Calculated properties

Hafnium-site technetium in monoclinic HfO2 [P21/c] (charge +2, spin 1/2, about C1 symmetry, nucleus: O with 1 Tc at 1.99 Å and 3 Hf at 2.21 to 2.33 Å, 1.99 Å from the atom with the most spin) was studied in r2SCAN on HSE06 geometries (remark: in a test radical the isotropic part was over 25% off the all-electron value), where its ¹⁷O isotropic hyperfine coupling constant equals -3.37 MHz and its ¹⁷O anisotropic hfi parameter (A∥ − a)/2 equals -5.85 MHz.